First-principles data

Compound & Space group & System & Theory & Remark & Theoretical bandgap energy [eV] & experiment \\
\hline
TiIr$_{2}$Ga & I4/mmm, #139 & uniaxial strain ε = -2% along [001] & HSE & - & 0.00 & - \\
ordered SrZnGe$_{0.5}$Sn$_{0.5}$ & P$\bar{6}$m2, #187 & - & HSE & - & 0.00 & - \\
Mg$_{2}$AgO$_{6}$I & R3, #146 & R3 ordered phase, 25% dissimilar pairs & GGA-PBEsol & - & 0.31 & - \\
Li$_{14}$Mn$_{2}$O$_{9}$ & P$\bar{3}$, #147 & (0001) plane strained biaxially by +1% & HSE & - & 3.88 & - \\
InScPt$_{2}$Ga$_{2}$ & P$\bar{3}$m1, #164 & under an applied pressure of 2.5 GPa & LDA & - & 0.00 & - \\
C$_{6}$H$_{9}$NO$_{4}$S & P2$_{1}$/c, #14 & - & HSE06+D3 & - & 4.88 & - \\
RbAlS$_{2}$ & Immm, #71 & - & r2SCAN0 & - & 5.03 & - \\
HfZrIr2Co2In2 & P-4m2 & -0.8% biaxial strain in the (001) plane & HSE & - & 0.00 & - \\
2H-LiTaS$_{2}$ & - & uniaxial strain ε = -1.5% along [1$\bar{1}$00] & rSCAN & - & 0.88 & - \\
Ta$_{2}$Zn & Fmmm, #69 & uniaxial strain ε = +2% along [010] & OFR2 & - & 0.00 & - \\
Ti$_{3}$MoCo$_{2}$Si$_{3}$ & Amm2, #38 & (001) plane strained biaxially by +1% & HSEsol+SOC & - & 0.00 & - \\
MnPd$_{11}$ & Immm, #71 & ferromagnetic & LDA & - & 0.00 & - \\
Ga6NP4As & P3m1 & at 5 GPa & sX-LDA & - & 0.00 & - \\
C$_{2}$I$_{4}$ & P2$_{1}$/c, #14 & under an applied pressure of 2 GPa & B1WC & - & 3.38 & - \\
ordered ZnTe$_{0.25}$S$_{0.25}$Se$_{0.5}$ & Cm, #8 & uniaxial strain ε = -2.4% along [010] & HSE06@PBE & - & 1.62 & - \\
Cs$_{2}$PdF$_{6}$ & Fm$\bar{3}$m, #225 & - & r²SCAN & - & 2.76 & - \\
Y$_{3}$O$_{4}$At & P4/mmm, #123 & - & HSE & - & 3.02 & - \\
ordered CuZn$_{0.5}$Cd$_{0.5}$GaS$_{3}$ & P1, #1 & +2.4% (001) biaxial strain, out-of-plane dimension fixed & GGA-PBEsol & - & 0.28 & - \\
C$_{6}$H$_{14}$P$_{4}$O$_{4}$Te$_{2}$ & P$\bar{1}$, #2 & - & HSE06+D3(BJ) & - & 1.11 & - \\
BaCdO2 & P4/mmm & - & r²SCAN & - & 0.00 & - \\
Cd$_{3}$PdGa$_{3}$Sn$_{2}$ & P$\bar{6}$2m, #189 & - & mBEEF & - & 0.00 & - \\
InAl4AsSb4 & Imm2 & - & evGW0@PBEsol & - & 1.57 & - \\
PrVOSe2 & C2/m & -1.5% biaxial strain in the (001) plane, other dimensions held & r²SCAN & - & 0.00 & - \\
AgAlSTe & Cc, #9 & P1 ordered phase, 67% dissimilar pairs & PBEsol+D3(BJ) & - & 1.51 & - \\
Y$_{2}$IrZn & P4/mmm, #123 & - & WC & - & 0.00 & - \\
ordered In$_{0.5}$Ga$_{0.5}$As$_{0.25}$Sb$_{0.75}$ & R$\bar{3}$m, #166 & - & GGA-PBEsol & - & 0.00 & - \\
ytterbium oxyselenide & P$\bar{3}$m1, #164 & under an applied pressure of 3 GPa & WC & - & 0.00 & - \\
RbAgC2 & P42/mmc & - & LDA & doubtful: it relaxed to a cell whose proportions differ from the given one's by over 8% & 2.02 & - \\
bcc platinum & - & - & WC & - & 0.00 & Pt (Fm-3m): band gap 0 eV (a metal, no gap) \\
FePt$_{3}$Ni$_{12}$ & P4/mmm, #123 & under an applied pressure of 6 GPa & r²SCAN & - & 0.00 & - \\
TiIrCuIn & F-43m & - & optB88-vdW & - & 0.00 & - \\
In$_{7}$PAs$_{4}$Sb$_{2}$ & R3m, #160 & (10$\bar{1}$0) plane strained biaxially by +1.5% & HISS & - & 0.00 & - \\